DFT results

Within r2SCAN+D4, N3S4Br [Cmcm] is found to have a net magnetic moment μ of 0.0 μ_B/atom. Within GGA-PBE, Sm2RhIn [Fm-3m] (remark: 4f moments left out) is found to have a net magnetic moment μ of 0.0 μ_B/atom. Within r²SCAN, Na8Sr3MgNi4F24 [P1] (remark: the magnetic order is undecided) is found to have a net magnetic moment μ of 0.2 μ_B/atom. β-Rb2C2O4 was studied in HSE, where its net magnetic moment μ equals 0.0 μ_B/atom. ScHfFe3Ir [P63mc] was studied in GGA-PBE, where its net magnetic moment μ equals 0.0 μ_B/atom. SrZr2SnS6 [Pmn21] was studied in r²SCAN, where its net magnetic moment μ equals 0.0 μ_B/atom. Hf6NiSb2 [P-62m] was studied in r²SCAN, where its net magnetic moment μ equals 0.0 μ_B/atom. Within r2SCAN+rVV10, K2PtI6 [Fm-3m] is found to have a net magnetic moment μ of 0.0 μ_B/atom. Within r²SCAN, KBiPt2O6 [C2/m] is found to have a net magnetic moment μ of 0.0 μ_B/atom. AuBr [Cmme] was studied in r2SCAN+D4, where its net magnetic moment μ equals 0.0 μ_B/atom. Y2HfTaN5 [Cm] was studied in GGA-PBEsol, where its net magnetic moment μ equals 0.0 μ_B/atom. Within GGA-PBE, Sc2W15Au3 [P4/mmm] is found to have a net magnetic moment μ of 0.0 μ_B/atom. Within HSEsol, Ag2GeS3 [Cmc21] is found to have a net magnetic moment μ of 0.0 μ_B/atom. Within r2SCAN+rVV10, Pd5Br2Cl8 [Cm] is found to have a net magnetic moment μ of 0.0 μ_B/atom. Within r2SCAN+rVV10, Cs2PdCl4 [Cmce] is found to have a net magnetic moment μ of 0.0 μ_B/atom. Within r²SCAN, V3S4 [P63/m] is found to have a net magnetic moment μ of 0.0 μ_B/atom. Within r²SCAN, Cs2RbYF6 [P-1] is found to have a net magnetic moment μ of 0.0 μ_B/atom. Within r²SCAN, PbCrO3 [Fd-3m] is found to have a net magnetic moment μ of 0.3 μ_B/atom. VNiB [P-62m] was studied in r²SCAN, where its net magnetic moment μ equals 0.0 μ_B/atom. Rb2O2 [P62] was studied in r²SCAN, where its net magnetic moment μ equals 0.0 μ_B/atom. Ti2PdCu [Pmmn] was studied in GGA-PBE, where its net magnetic moment μ equals 0.0 μ_B/atom. Within r²SCAN, Na2Mn(SO4)F2 [C2/c] is found to have a net magnetic moment μ of 0.0 μ_B/atom. Within r²SCAN, C5H3N2Cl5 [P1] is found to have a net magnetic moment μ of 0.0 μ_B/atom. Mg4Co2GeO8 [I4/mmm] was studied in HSE, where its net magnetic moment μ equals 0.0 μ_B/atom.